compound  case  functional  remark  result
bare TiN(100)  Mo(CO)6 adsorbed on a full inhibitor layer of octylphosphonic acid (bound by OctPO3H2 → PC8H18O3* + ½ H2; 5.0 per nm²), 1.78 nm² cell, gas at 10 Pa  transition-state theory on optB88-vdW//r²SCAN+rVV10  not checked against measurements; with estimated vibrations  base-10 logarithm of the equilibrium fractional coverage of the intact adsorbate at 250 °C, without reactions -7.8
bare W(110) slab  full inhibitor layer of (dimethylamino)dimethyl(3,3,3-trifluoropropyl)silane (bound by SiMe2(C2H4CF3)(NMe2) → SiC6H13NF3* + CH3*), inhibitor coverage 1.3 nm⁻² (molecules), 1.48 nm² cell  r²SCAN+rVV10  this method missed its lab check on layers' densities and losses; this form may be reached only by further steps  total reaction energy of the layer divided by its number of molecules -2.88 eV